DFT results

| Compound | Space group | System | Functional | Result |
|---|---|---|---|---|
| gas-phase TS for protolytic formation of SiH₂ClSCH₃ from SiH₂Cl₂ and CH₃SH with release of HCl | - | on the singlet potential energy surface | ωB97X-D3(BJ) | interatomic distance R(Si-Cl) of the cleaving bond 2.61 angstrom; MBO(Si–Cl) for the breaking bond 0.48; interatomic distance R(H-S) of the cleaving bond 1.46 angstrom; MBO(H–S) for the breaking bond 0.69; distance between the Si and S atoms of the bond being made 2.23 angstrom; Mayer bond order of the developing silicon–sulfur bond 0.85 |
| gas-phase TS for protolytic formation of SiH(OH)₃ from SiHCl(OH)₂ and H₂O with release of HCl | - | on the singlet potential energy surface | ωB97X-D3(BJ) | interatomic distance R(Si-Cl) of the cleaving bond 2.42 angstrom; MBO(Si–Cl) for the breaking bond 0.66; interatomic distance R(H-O) of the cleaving bond 0.99 angstrom; MBO(H–O) for the breaking bond 0.87; distance between the Si and O atoms of the bond being made 1.90 angstrom; Mayer bond order of the developing silicon–oxygen bond 0.62 |
| molybdenum | No. 229 | pair of substitutional Si and Cl atoms on the Mo sublattice, periodic simulation cell of 108 sites | DFT (r2SCAN) | distance between the silicon and chlorine atoms in the most energetically favorable arrangement found 3.15 angstrom |